Simulation summary

At the r²SCAN-L level, K2Sc2Bi2S (space group I4/mmm) (remark: doubtful: it includes the strain energy of another functional's geometry) shows a formation energy of -1.08 eV per atom.
At the SevenNet-l3i5 (machine-learned potential) level, YLuAg4O8 (space group I-4) shows a formation energy of -1.33 eV per atom.